First-principles data

Bi₂SeTe₂, freestanding sheet by HSEsol => theoretical Eg^dir 1.679 eV